Calculated properties

MnPtTeO6 [P-31c] by r2SCAN+U => electron effective mass 1.60 m0